DFT results

- Zr₃Lu₄O₁₂ [P1̄]: r2SCAN meta-GGA gap slope with pressure 0.7 meV/GPa, calculated gap slope with log volume -0.12 eV, calculated least direct gap slope with log volume -0.15 eV, hydrostatic bulk modulus 174 GPa
- CoBa₄I₂O₁₂ [R3̄m]: r2SCAN meta-GGA mean spins with what they induce (Co) 3 μB
- BiMnB₂O₆ [P1̄]: r²SCAN+U shifted to the HSE06 gap refractive index at 589 nm (at 63° from b) 2.00, refractive index at 589 nm (at 30° from c) 2.19, refractive index at 589 nm (at 27° from b) 2.27
- PdTl₂I₂Cl₂ [Pmm2]: r²SCAN+rVV10 energy above hull 60 meV/atom, cohesive energy 2.85 eV/atom, density 5.80 g/cm³, formation energy with spin-orbit coupling -0.696 eV/atom
- ZrNiPr₂O₆ [P2₁/c]: r²SCAN+U mean electron effective mass 5.80 electron masses
- C₈H₁₆N₄O₅ [P2₁]: HSE06 hybrid DFT calculated band gap 5.68 eV
- RhPdCuZn [F-43m]: r2SCAN meta-GGA permittivity at 633 nm (ε1) -4.6, permittivity at 633 nm (ε2) 20
- Fe₄VTa [F4̄3m]: r2SCAN meta-GGA states at the Fermi level 0.89 per eV per atom